Calculated properties

With HSE06 on r2SCAN geometries, we obtain for an O atom (bonded to 1 In, 1 Ga and 1 Zn; 2.97 Å from the defect) at an O vacancy holding two H (charge 0; as two H on metals; the missing O was bonded to 2 In and 2 Zn; nearest metals Zn at 2.1 Å, In at 2.2 Å, Zn at 2.6 Å, In at 3.2 Å and Ga at 3.4 Å) in underdense amorphous InGaZnO4 of density 5.24 g/cm³ (remark: such values missed their lab check; a learned potential made the glass; includes a lasting rearrangement of the glass) a ¹⁷O quadrupolar coupling constant C_Q of 5.97 MHz.